Computed values

| Formula | Symmetry | System | Method | Result |
|---|---|---|---|---|
| monoclinic HfO2 | P21/c | Mg on Hf's site | the study of a defect (r2SCAN, along one configuration coordinate) | defect emission linewidth (FWHM) at T = 300 K 0.69 eV; Huang-Rhys factor of the defect 24.9 |
| defect chalcopyrite zinc gallium selenide | I-4, no. 82 | - | r²SCAN | temperature derivative of the energy gap near 300 K at constant lattice parameters, from r2SCAN lattice dynamics -0.535 meV/K |